Simulation summary

compound & symmetry & functional & result \\
\hline
ordered AlSb0.5As0.5 & P-4m2, #115 & DFT (LDA) & elastic constant C13 49.13 GPa; elastic constant C33 96.85 GPa; elastic constant C44 44.61 GPa; Poisson's ratio (Hill average) 0.272; Vickers hardness (empirical estimate) 5.278 GPa; longitudinal speed of sound in a polycrystal 5.208 km/s \\
Cs2PdC2 & P-3m1, #164 & DFT (LDA) & bulk modulus 38 GPa \\